DFT results

According to DFT-PBEsol, BaAuSnGe2 in I4mm, no. 107 has a cell volume per atom of 24.0 Å³/atom.
According to DFT-PBEsol, CdInPS in R3m has a cell volume per atom of 25.1 Å³/atom.